Calculated properties

Formula, Case, Method, Remark, ε(+1/0) above EV of bixbyite In2O3 [eV]
interstitially incorporated H close to where an amorphous Al2O3 film meets bixbyite-phase In2O3(001), "bixbyite In2O3, d = 2.1 Å from interface 1, coordinated by 1 O for q = +1 and by 1 In for q = -1", TASK, one site in one model; one charge is only metastable; its depth differs with its charge; the same calculation in HSE06 missed its lab check, 4.79